compound	symmetry	theory	excess enthalpy over a mechanical mixture of Pmn21 GaAl3N4 and Pmn21 GaIn3N4 [meV per atom]
Ga2AlIn5N8	P1	DFT (PBEsol)	13.05